CaLaAsSe (No. 160) was studied in r2SCAN meta-GGA, where its calculated bandgap energy equals 1.11 eV.

A neutral tellurium vacancy (V(Te)) in ordered Cd0.5Hg0.5Te (No. 152) (36-atom supercell, referenced to the pure elements) was studied in r2SCAN+D3(BJ), where its formation energy equals 1.39 eV.